Simulation summary

Crystal  Symmetry  Case  Theory  Mean nearest-neighbour (NN) distance of phosphorus for a coordination number of 7 [Å]
Mg2CdAsP  Pmm2  3 + 3 superlattice  DFT-PBEsol  2.701